Simulation summary

Task: estimate the DFT (r2SCAN) result for the (100) face of CsCl-type HgLa in Pm-3m (outermost layer La, subsurface Hg and, on the other side, outermost layer Hg, subsurface La).
Answer: mean surface energy γ 0.99 J/m^2 and directionally averaged mean tensile surface stress f 0.5 N/m

Task: estimate the DFT (r2SCAN) result for the (112) face of FeNi<sub>4</sub>S<sub>4</sub> in I-42m (outermost layer Fe, subsurface 4 S and, on the other side, outermost layer 4 Ni, subsurface 4 S).
Answer: mean surface energy γ 0.59 J/m^2 and directionally averaged mean tensile surface stress f -0.1 N/m

Task: estimate the DFT (r2SCAN) result for the (100) face of InAu<sub>2</sub>Th in Fm-3m (outermost layer ThIn, subsurface 2 Au and, on the other side, outermost layer 2 Au, subsurface ThIn).
Answer: mean surface energy γ 1.23 J/m^2 and directionally averaged mean tensile surface stress f 1.0 N/m

Task: estimate the DFT (r2SCAN) result for the (112) surface of tetragonal PrCuAl3 in I4mm (Cu termination above PrAl2 and, on the other side, Al termination above PrAl2).
Answer: mean surface energy γ 1.34 J/m^2 and directionally averaged mean tensile surface stress f 0.8 N/m

Task: estimate the DFT (r2SCAN) result for the (111) face of L21-AlTiNi<sub>2</sub> (outermost layer half a plane of Ni, subsurface Al and, on the other side, outermost layer half a plane of Ni, subsurface Ti).
Answer: mean surface energy γ 2.37 J/m^2 and directionally averaged mean tensile surface stress f 2.0 N/m

Task: estimate the DFT (r2SCAN) result for the (100) face of Al<sub>3</sub>AuFe<sub>2</sub> in P4/mmm (outermost layer Fe<sub>2</sub>Au, subsurface 3 Al and, on the other side, outermost layer 3 Al, subsurface Fe<sub>2</sub>Au).
Answer: mean surface energy γ 1.89 J/m^2 and directionally averaged mean tensile surface stress f 1.8 N/m

Task: estimate the DFT (r2SCAN) result for the (11-20) face of Al<sub>2</sub>Fe<sub>6</sub>B in P-62m (outermost layer Fe, subsurface 2 Fe and, on the other side, outermost layer 2 Fe, subsurface Al<sub>2</sub>B).
Answer: mean surface energy γ 2.16 J/m^2 and directionally averaged mean tensile surface stress f 0.6 N/m

Q: What does DFT (r2SCAN) give for the (110) face of W<sub>3</sub>B<sub>2</sub> in P4/mbm (outermost layer W, subsurface 2 W and, on the other side, outermost layer B, subsurface W<sub>2</sub>B<sub>2</sub>)?
A: The mean surface energy γ is 3.24 J/m^2 and the directionally averaged mean tensile surface stress f is 5.3 N/m.